## NbWSiC$_{3}$ (P3m1, No. 156), neutral Si on the W site, 24-atom supercell
r²SCAN results
density of states within about 0.4 eV of the Fermi level: 0.323 states/eV per atom

## Rb$_{2}$Sc$_{2}$Bi$_{2}$Se (I4/mmm, No. 139), neutral Sc on the Bi site, 35-atom supercell
r²SCAN results
remark: doubtful: the average over energy may be far from the value at the Fermi level itself, and can even change the other way
density of states within about 0.4 eV of the Fermi level: 0.315 states/eV per atom